## Ir₃Ga (I4/mcm)
DFT (LDA) results
density of states N(E) averaged over approximately E_F ± 0.2 eV: 0.860 states/eV per atom

## Sc₃ZnAl₂ (P4/mmm)
optPBE-vdW results
density of states N(E) averaged over approximately E_F ± 0.2 eV: 0.578 states/eV per atom

## L12 TiPt₃ (Pm-3m)
MS-PBEl results
calculated bandgap: 0.0 eV

## Ag₂Te (Cmcm)
DFT-r2SCAN results
remark: doubtful
unit-cell parameter a: 4.706 Å

## ScAlN2 (Pmmn), +3% uniaxial strain along [100]
DFT-PBEsol results
elastic strain energy: 11.95 meV atom⁻¹
σ (uniaxial, tension positive): 12.90 GPa

## TlInRuH6 (P312)
DFT-r2SCAN results
elastic modulus C33: 51.38 GPa
elastic modulus C44: 12.94 GPa
isotropic Poisson ratio (VRH): 0.319
longitudinal wave velocity of the polycrystalline aggregate: 3.338 km s⁻¹
aggregate shear-wave velocity V_S: 1.722 km s⁻¹
Θ_D (elastic): 246.4 K

## Ba₂Nb₂O₇ (C2/m)
DFT-HSE06 results
remark: without LO-TO splitting
ω_max(Γ): 911 cm-1

## Na2H4O2BrI (Pmm2)
r²SCAN+D3(BJ)-ATM results
ε(0): 5

## BClBrI (P2₁/m), at 3 gigapascals
HSE06+D3 results
unit-cell parameter a: 6.185 Å
unit-cell parameter b: 6.411 Å
lattice parameter c: 6.170 Å
ρ_calc: 3.906 g/cm3
average nearest-neighbor distance: 1.857 Å
shortest B–X distance (X in the first shell): 1.722 Å

## Zr₂TiSSe₅ (Cm), at 2 gigapascals
rVV10 results
volume: 23 Å^3/atom

## BaBi₂S₄ (Cmcm)
DFT-PBEsol results
volume: 27 Å^3/atom

## AgCuGa₂Se₄ (I-42m)
BEEF-vdW results
VRH shear modulus G: 20.04 GPa
Hill-averaged Young's modulus: 53.08 GPa
elastic modulus C11: 65.48 GPa
elastic modulus C12: 41.96 GPa
elastic modulus C13: 42.15 GPa
elastic modulus C33: 69.89 GPa

## CuGeNO (Pmc2₁)
DFT-PBEsol results
remark: doubtful
mean clamped-ion dielectric constant: 5.698
zero-frequency electronic refractive index (directional average): 2.387

## V₂Co (I4/mcm), lattice fixed to that of Ta₂Co
DFT-r2SCAN results
remark: without LO-TO splitting
ω_max(Γ): 263 cm-1

## CeCo₂P₂ (I4/mmm)
SevenNet-0 (machine-learned potential) results
volume: 14 Å^3/atom

## ScRhAu₂ (P4/mmm), uniaxially strained by -3% along [110]
DFT-HSE06 results
lowest optical phonon frequency at Γ (imaginary shown as negative): 91.24 cm-1